First-principles data

According to r2SCAN+D4, Ge2As2Te5 (P-3m1) has a computed least direct gap of 0.37 eV.